crystal	case	functional	remark	emission linewidth at 0 K for electron capture by the +1 charge state [eV]
baddeleyite-type hafnium oxide	Au at the Hf position (Au_Hf), N↑ − N↓ equivalent to 0 μB at q = +1 and 1 μB at q = 0, higher-lying local minimum at q = 0	r2SCAN	one charge is never the lowest (negative U); such values missed their lab check	0.57